With rev-vdW-DF2, we obtain for the band of the antisymmetric Si-C stretch of CH3 bonded to Si (mixed with the rock of CH3 bonded to Si; 2 modes per cell) at the reacting site after the step O-H* + SiMe3(NMe2) → O-SiMe3* + HNMe2 on dried amorphous SiO2, with strained, exposed Si and 1.4 free OH per nm² (1.5 nm² cell) (remark: not checked against measurements; one small patch, and a learned potential made the glass; the product may have lower forms) an infrared intensity (per cell, field normal to the surface) of 1.1 km/mol.